Computed values

At the harmonic transition-state theory on RPBE//rev-vdW-DF2 level, the splitting of surface-bound SiCl<sub>4</sub> into surface-bound SiCl<sub>3</sub> and Cl on the Co/Si-terminated (100) face of CoSi already carrying 20.5 adsorbed cobalt atoms per square nanometer (supercell area of 1.17 nm²) (remark: may be too fast, as any rise to the separated fragments isn't counted; further bonds break past the saddle) shows a base-10 logarithm of the reactive sticking coefficient at 300 °C of -12.7.
According to DD-r²SCAN, S on O's site next to S on O's site in monoclinic HfO2 in P21/c (in its lowest form at each charge) (remark: not checked against measurements) has a V<sub>rel</sub> (q = 0) of 6.1 Å³, a formation energy sensitivity to equibiaxial tensile strain in the (001) plane for the defect with charge 0, ∂E<sub>form</sub>/∂ε of -520 meV/% and a ∂E<sub>form</sub>/∂ε for [100] uniaxial loading with free lateral relaxation, tensile strain positive, charge 0 of -29 meV/%.
According to harmonic transition-state theory on optB88-vdW//rev-vdW-DF2, the reaction CH3C(CH)(CH3)NH2* → CH3C(C)(CH3)NH2* + H* on W(110) (remark: the same calculation in rev-vdW-DF2 missed its lab check on barriers) has a log10 k<sub>fwd</sub> (s⁻¹) at 200 °C of 11.3, a log10 k<sub>fwd</sub> (s⁻¹) at 300 °C of 11.6, a log10 k<sub>fwd</sub> (s⁻¹) at 400 °C of 11.9 and a log10 of the reverse rate coefficient in s⁻¹ per surface site at 300 °C, for unit coverages of the reacting species of 4.9.
At the r²SCAN with half a core hole level, an O atom (neighbours Ga at 1.83 Å (which has 4 O), In at 2.06 Å (5 O), In at 2.11 Å (5 O); 2.66 Å from the defect) at an O vacancy (charge +2; the missing O was bonded to 2 In and 1 Ga; nearest metals In at 2.3 Å, Ga at 2.6 Å, In at 2.8 Å, Zn at 3.0 Å and In at 3.8 Å) in amorphous In-Ga-Zn oxide (In:Ga:Zn = 4:1:1) (1 eV broadening, energy scale calibrated to ZnO's measured peak) (remark: not checked against measurements; a learned potential made the glass) shows an O K-edge σ<sub>abs</sub> at peak 1 of 2 of 0.94 Mb and a cross section at the 2nd of 2 maxima in the O K-edge NEXAFS of 1.05 Mb.
According to r²SCAN+rVV10, a wurtzite Zn<sub>0.67</sub>Mg<sub>0.33</sub>O(0001) film sandwiched between N-terminated ZrN(111) electrodes under short-circuit conditions (abrupt single-domain model, film of 8 cation layers, zigzag-chain ordering of the minority cation, NaCl-type ZrN coherently strained to the film, at the interface where P points from the film into the electrode) (remark: not checked against measurements; an electrode reconstructed) has an areal density of contacts between zinc in the film and zirconium in the electrode of 22.0 per nm², a min. contact length (film Zn to electrode Zr) of 3.48 angstrom, a mean interfacial bond length between film Zn and electrode Zr of 3.49 angstrom, an areal density of contacts between magnesium in the film and zirconium in the electrode of 11.0 per nm², a min. contact length (film Mg to electrode Zr) of 3.54 angstrom and a mean interfacial bond length between film Mg and electrode Zr of 3.55 angstrom.
At the r²SCAN+rVV10 level, a 2-atom Pd cluster on TiN(111) capped by 1 ML F occupying the N sites of the following layer (energetically preferred flat adsorption geometry) (remark: an idealized termination) shows a shortest Pd-Pd internuclear distance in the cluster of 2.45 angstrom, a distance to the nearest surface F atom of 2.53 angstrom, a sum of the Bader charges of the cluster atoms of 0.12 e, a m<sub>s</sub> of the cluster (Hirshfeld, net) of 1.8 μ_B and an energy to detach the cluster from the support with its shape held frozen (positive if bound) of 0.49 eV.
According to HSE06 on r²SCAN+rVV10 geometries, monolayer AlInSe<sub>3</sub> in the α-In<sub>2</sub>Se<sub>3</sub> structure with atomic sequence Se–Al–Se–In–Se from bottom to top (polar form with its fourfold metal at the bottom, uniform polarization reversal at fixed lattice) (remark: not checked against measurements; not at this method's own saddle) has a switching barrier from the polar form of 199.25 meV per 5-atom cell.
At the r2SCAN meta-GGA level, a Ga atom (bonded to 4 O; 3.73 Å from the defect) at interstitial H (charge -1; as H on metal; nearest metals In at 1.8 Å, Ga at 2.3 Å, In at 2.9 Å, In at 2.9 Å and In at 3.7 Å) in amorphous phase of In-Ga-Zn-O with 10:1:1 cation stoichiometry (remark: such values missed their lab check; a learned potential made the glass; usually not the lowest form at this charge) shows a ⁷¹Ga QCC (C_Q) of 16.3 MHz and an asymmetry parameter η of the electric field gradient tensor of 0.48.
At the LC-ωPBE-D3(BJ)/SMD//B3LYP-D4 level, water attack on the Si-O linkage in the Si(OSiH<sub>3</sub>)<sub>3</sub>-OH cluster (a model of SiO<sub>2</sub>), assisted by acetic acid, in aqueous solution (microsolvated by 3 extra waters, 1 mol/L etchant, associative route, not the most favorable path found) (remark: this method missed its lab check) shows a ΔG‡ at 25 °C (maximum rise in G from the reactants or any prior minimum) of 69.4 kJ/mol.
At the r2SCAN meta-GGA level, a Zn atom (bonded to 4 O; 3.44 Å from the defect) at interstitial H (charge -1; as H on metal; nearest metals Zn at 1.7 Å, Ga at 1.7 Å, Ga at 2.8 Å, Ga at 3.0 Å and Ga at 3.4 Å) in amorphous oxide of Ga and Zn in the atomic ratio 2:1 (remark: such values missed their lab check; a learned potential made the glass; usually not the lowest form at this charge; the sign means little, as η is near 1) shows an electric quadrupole interaction constant C_Q(⁶⁷Zn) of 17.5 MHz and an asymmetry parameter η of the electric field gradient tensor of 1.
At the HSE06 hybrid DFT level, an O atom (bonded to 3 Al at 1.78 to 2.08 Å; 1.9 Å from the defect's centre; 2.5 Å into the amorphous Al2O3 from the interface at the C face (000-1) of 4H-SiC) at an O vacancy (charge +2; 2.1 Å into the amorphous Al2O3 from the interface at the C face (000-1) of 4H-SiC) in a stack of Al2O3 on 4H-SiC(0001) (remark: one small model of the interface; includes a wider rearrangement of the stack) shows a net charge on O from ground-state IAO population analysis of -0.87 e.
According to optB88-vdW on rev-vdW-DF2 geometries, an ordered monolayer of the phosphonic acid C6H6F9O3P (R-PO(OH)2 → RPO3H* + H*, R = 1H,1H,2H,2H-perfluorohexyl, H* on a surface anion) on unmodified GaN (10-10) surface (packing density 2.43 molecules/nm², 2 per supercell) (remark: not checked against measurements; protons moved, so the layer isn't quite the equation's product) has a ΔE<sub>rxn</sub> per molecule (vs uncoated surface + gas, negative if favourable) of -5.88 eV.
According to PW6B95-D3(BJ)//ωB97X-D3(BJ), an intermediate of the gas-phase protolysis Ti(CH3)2Cp2 + HI → Ti(CH3)Cp2I + CH4 (singlet state, with the old Ti-C and the new H-C as its only reacting bonds) (remark: not checked against measurements) has a 298 K enthalpy referenced to the isolated reactants of -54.7 kJ/mol.
According to rev-vdW-DF2, an ordered monolayer of the alcohol C10H5F17O (R-OH → RO* + ½ H2, R = 1H,1H,2H,2H-perfluorodecyl) on bare Rh(111) surface (packing density 2.68 molecules/nm², 1 per supercell) has a number of gauche defects in the tails of 0 per cell, a mean number of adsorbate–substrate bonds of 3 per molecule and a mean bond length between adsorbate O and surface Rh of 2.16 angstrom.
At the rev-vdW-DF2 level, the loss of one H atom from adsorbed RuH<sub>2</sub>(PF<sub>3</sub>)<sub>4</sub> to the Ru(0001) surface, leaving RuH(PF<sub>3</sub>)<sub>4</sub>* and H*, at a CO precoverage of 5.7 per nm² (supercell area of 1.59 nm²) shows a breaking Ru-H bond distance at the TS of 2.35 angstrom, a magnitude of the TS imaginary frequency with the slab atoms held fixed of 292 cm^-1, a Bader charge on the adsorbate in the transition state (net) of -0.59 e and a zero-point vibrational energy correction to the forward reaction barrier of -0.05 eV.
At the HSE06 hybrid DFT level, substitutional In on the Sn site in rutile SnO<sub>2</sub> (charge 0, spin 1/2, about Cs symmetry, nucleus: Sn with 6 O at 2.04 to 2.08 Å, 4.89 Å from the atom with the most spin, mean of 2 alike) shows a N↑ − N↓ in the atom's Voronoi cell of 0.000 electrons.